DFT results

[rev-vdW-DF2] hexagonal LiB₃N₃Br (space group P6̄): magnetization M = 0.00 μB per atom
[DFT (r2SCAN)] tetragonal YSi₂B₂ (space group I4/mmm): magnetization M = 0.00 μB per atom